formula, symmetry, system, theory, remark, result
hexagonal silicon monotelluride, "P6_3mc, no. 186", -, RPA@r²SCAN, -, ΔHf 0.50 eV per atom
orthorhombic Cu6Pd2Sn3Sb, "Pmm2, no. 25", -, GGA-PBEsol, -, D_calc 8.712 g cm⁻³; mean distance to the closest neighbouring atom 2.566 Å; lattice constant a 4.451 Å; b-axis lattice constant 5.104 Å; c-axis length 8.995 Å; mean Cu-site bond distance (CN = 10) 2.615 Å
orthorhombic Mo2CrSi6, "C222, no. 21", -, GGA-PBEsol, -, ΔHf -0.52 eV per atom
TiNb4N5, C2/m, at 12 GPa, GGA-PBEsol, -, D(E) averaged from about 0.2 eV below to about 0.2 eV above EF 0.395 states/eV per atom
rhombohedral In4Al3P4Bi3, "R3m, no. 160", -, MACE-MPA-0 (machine-learned potential), -, mean atomic volume 28.9 A^3/atom
rhombohedral SnGe6Se3Te4, "R3m, no. 160", +1.5% biaxial strain in the (0001) plane, rev-vdW-DF2, -, mean atomic volume 26.5 A^3/atom
tetragonal Mo2Co4PtGeSi4, "I4mm, no. 107", -, r2SCAN meta-GGA, doubtful: it includes the strain energy of another functional's geometry, ΔHf -0.20 eV per atom
orthorhombic SrPd2In, "Pmma, no. 51", "+2% biaxial strain in the (001) plane, other dimensions held", rMS-RPBEl, -, theoretical Eg 0.00 eV
tetragonal ordered W0.5Mo0.5O3, "P4/mmm, no. 123", -, r2SCAN meta-GGA, -, lattice constant a 3.801 Å; c-axis length 7.602 Å; D_calc 5.682 g cm⁻³; mean distance to the closest neighbouring atom 1.899 Å; min. W–1NN distance 1.900 Å; largest W–ligand distance in the first coordination shell 1.905 Å
orthorhombic LaY2Zn6Al6, "Fmmm, no. 69", -, r2SCAN meta-GGA, -, K0 86 GPa
orthorhombic V6CrRu, "Cmmm, no. 65", -, GGA-PBEsol, -, theoretical Eg 0.00 eV
cubic Rb3CoH6, "Fm-3m, no. 225", -, B1WC, -, theoretical smallest valence-to-conduction band gap at the same k-point 3.888 eV; median of the optical transition energies 8.882 eV